r2SCAN+U run on Ga4V2O9 (P-3c1) finished: magnetic moment = 0.0 μ_B/atom
r2SCAN+U run on K2NaVOF5 (I4mm) (remark: the magnetic order is undecided) finished: magnetic moment = 0.1 μ_B/atom
r2SCAN+U run on Rb2VOF5 (Imm2) finished: magnetic moment = 0.0 μ_B/atom
r2SCAN+rVV10 run on HgZn2SeS2 (Cmc21) finished: magnetic moment = 0.0 μ_B/atom
r2SCAN meta-GGA run on LiCo2Ni5 (Fmm2) finished: magnetic moment = 0.9 μ_B/atom
r2SCAN meta-GGA run on FePd5 (Cmmm) finished: magnetic moment = 0.9 μ_B/atom
r2SCAN meta-GGA run on Ti3Zn2N (P4132) finished: magnetic moment = 0.4 μ_B/atom
r2SCAN meta-GGA run on Ni3Cu2Ga (Cmmm) finished: magnetic moment = 0.0 μ_B/atom